Simulation summary

Formula & System & Theory & Remark & Result \\
\hline
H adatom on AlN(0001) with 0.75 ML NH2 and 0.25 ML NH3 (per top-layer Al atom) & adsorbate surface density 1.00 × 10¹⁸ m⁻² & r²SCAN+rVV10 & the program warned about an electronic state; a self-trapped state could be lower; the gap nearly closes, so it's sensitive to the cell and method; the slab has an unscreened polarization field & Ec^nl contribution to E_ads -0.14 eV; ZPE change on adsorption 0.33 eV; highest harmonic ν̃ of the adsorbate 2826 cm^-1 \\
ClF3 adsorbed on bare TiN(111), ending in Ti & coverage 1.08 per nm², reacted: split into Cl (on Ti) and 3 × F (on Ti), 3 Cl-F bonds opened & r²SCAN+rVV10 & may include a change of the slab's magnetic state; the slab's magnetism is unchecked; the slab's magnetism is probably much exaggerated & Ec^nl contribution to E_ads -0.34 eV \\